| crystal | space group | theory | remark | magnetization M [Bohr magnetons per atom] |
|---|---|---|---|---|
| V₃Ni₁₀Si | C2/m, #12 | r2SCANh | the magnetic order is undecided | 0.07 |